First-principles data

crystal  case  method  remark  transition-state destabilisation relative to the clean surface, both energies referenced to the gas (positive = less stable) [eV]
reaction CH3OH* → CH3* + OH* on Ru(0001) precovered with 1.9 (EtCp) per nm²  slab cell with a surface area of 1.59 nm²  optB88-vdW//rev-vdW-DF2  the same calculation in rev-vdW-DF2 missed its lab check on clean surfaces' barriers; a structure isn't fully relaxed; it binds differently on the clean surface; the clean surface's cell may differ in width  -0.09
reaction MoCp(CO)2(NO)* + H* → Mo(CO)2(NO)* + CpH* on Mo(110) precovered with 11.4 H per nm²  slab cell with a surface area of 1.75 nm²  RPBE//rev-vdW-DF2  only an estimate, as no saddle converged; the clean surface's cell may differ in width; the clean surface's value is doubtful  1.66